{"compound": "HfZrAu2", "space_group": "Pmmm", "method": "PBEsol", "unit cell dimension a [Å]": 3.027, "unit-cell parameter b [Å]": 4.000, "unit-cell edge length c [Å]": 6.209, "theoretical density [g/cm³]": 14.66, "nearest-neighbor distance averaged over all atoms [Å]": 2.942}
{"compound": "BaSrHgAs2", "space_group": "Cmc2_1", "method": "r2SCAN", "formation energy from the elements [eV per atom]": -1.10}
{"compound": "L12 PtPd3", "method": "SCAN", "mean density of states in a window of roughly ±0.2 eV centred on EF [states/eV per atom]": 1.780, "⟨vF⟩ [10⁵ m/s]": 2.883}
{"compound": "SrZrGe2O7", "space_group": "C2", "method": "PBEsol", "mh* (harmonic average over directions) [m₀]": 2.106, "modulus of rigidity (Hill average) [GPa]": 47.72, "Young's modulus (Voigt–Reuss–Hill average) [GPa]": 125.7, "VRH Poisson's ratio": 0.317, "polycrystalline longitudinal sound velocity [km s⁻¹]": 6.120}
{"compound": "MgCd4Te5", "space_group": "I-4m2", "system": "-1% biaxial strain parallel to (001)", "method": "HSE06", "unit cell dimension a [Å]": 4.584, "unit-cell edge length c [Å]": 33.09, "theoretical density [g/cm³]": 5.312, "nearest-neighbor distance averaged over all atoms [Å]": 2.822, "smallest first-neighbour distance of tellurium [Å]": 2.796, "distance from Te to its farthest first-shell neighbor [Å]": 2.838}
{"compound": "RbTaF6 (rubidium hexafluorotantalate)", "space_group": "Fm-3m", "system": "uniaxial strain ∥ [111]: +3%, transverse dimensions constant", "method": "PBEsol", "remark": "without LO-TO splitting", "highest Γ-point phonon frequency [cm⁻¹]": 676}
{"compound": "CaSc2Au3", "space_group": "P4/mmm", "method": "HISS", "mean density of states in a window of roughly ±0.2 eV centred on EF [states/eV per atom]": 0.486}
{"compound": "HfTaW", "space_group": "Imma", "method": "HISS+SOC", "calculated electronic band gap [eV]": 0.00}
{"compound": "LiTaO2", "space_group": "P6_3/mmc", "method": "r2SCAN", "remark": "doubtful", "me* [m₀]": 1.63}
{"compound": "Ti2TaMo3", "space_group": "Cmmm", "system": "+1% uniaxial strain along [100]", "method": "PET-OMAD-S (machine-learned potential)", "volume per atom [Å³/atom]": 15.7}
{"compound": "Ca6ZrSe8", "space_group": "Fm-3m", "system": "-2.25% biaxial strain parallel to (001)", "method": "HSE06", "calculated electronic band gap [eV]": 2.48}
{"compound": "Ta2GaC", "space_group": "R3m", "method": "rev-vdW-DF2", "formation energy from the elements [eV per atom]": -0.55}